DFT results

Q: What does DFT-HSE06 give for the (100) surface of Co2Pt (Pnma) (10.3 Å film)?
A: The calculated band gap is 0.00 eV.